{"formula": "ordered Ta₀.₅Nb₂.₅Te₄", "sg": "Pm", "xc": "r²SCAN", "ΔEf [eV/atom]": -0.53}
{"formula": "Mo₃Zn₂N", "sg": "P4₁32", "xc": "GGA-PBEsol", "ΔEf [eV/atom]": -0.25}
{"formula": "Zr2CSi", "sg": "Pmn21", "xc": "r²SCAN", "remark": "doubtful: it includes the strain energy of another functional's geometry", "ΔEf [eV/atom]": -0.53}
{"formula": "ordered Ga₀.₂Al₀.₈N", "sg": "Immm", "xc": "DFT-LDA", "remark": "doubtful: it includes the strain energy of another functional's geometry", "ΔEf [eV/atom]": -1.32}